Calculated properties

Task: estimate the PBEsol result for ordered AlP0.5As0.5 (R3m).
Answer: min. optical phonon freq. at Γ (imag. as negative) 85.19 cm⁻¹, ⟨ε∞⟩ 8.897, static refractive index n(0) averaged over directions 2.983 and extraordinary minus ordinary refractive index 0.001

Task: estimate the PBE result for fluorite-type CoSi2 (Fm-3m) (+2% uniaxial strain along [111], other dimensions held).
Answer: min. optical phonon freq. at Γ (imag. as negative) 304.2 cm⁻¹

Q: What does PBEsol give for CuAu-ordered GaP0.5As0.5 (P-4m2) (uniaxial [001] strain of +1%, laterally clamped)?
A: The min. optical phonon freq. at Γ (imag. as negative) is 86.52 cm⁻¹.

Task: estimate the PET-OMat-S (machine-learned potential) result for HfTi2VO8 (P-4m2).
Answer: min. optical phonon freq. at Γ (imag. as negative) -70.50 cm⁻¹

Task: estimate the MACE-MPA-0 (machine-learned potential) result for PbY2ZrO6 (R32).
Answer: min. optical phonon freq. at Γ (imag. as negative) -260.1 cm⁻¹

Task: estimate the PET-OMAD-S (machine-learned potential) result for In2AlSbAs2 (P3m1).
Answer: min. optical phonon freq. at Γ (imag. as negative) 35.80 cm⁻¹

Task: estimate the PBE result for GaSbAs2 (R3m) (cell parameters taken from GaAlAs2).
Answer: min. optical phonon freq. at Γ (imag. as negative) 42.84 cm⁻¹

Q: What does SevenNet-0 (machine-learned potential) give for CuPt-ordered Ga0.5Al0.5As?
A: The min. optical phonon freq. at Γ (imag. as negative) is 75.65 cm⁻¹.